DFT results

orthorhombic ordered Sc₀.₅Al₀.₅N (Pmmn, #59) by PET-OMAD-S (machine-learned potential) → direction-averaged lattice contribution to the thermal conductivity at 300 K 13.91 W/(m·K), directionally averaged lattice thermal conductivity at 300 K without isotope scattering 13.91 W/(m·K)
orthorhombic ordered Mg₀.₇₅Zn₀.₂₅O (Imm2, #44), under 8 GPa pressure by PET-OMat-S (machine-learned potential) → direction-averaged lattice contribution to the thermal conductivity at 300 K 28.42 W/(m·K), directionally averaged lattice thermal conductivity at 300 K without isotope scattering 29.70 W/(m·K)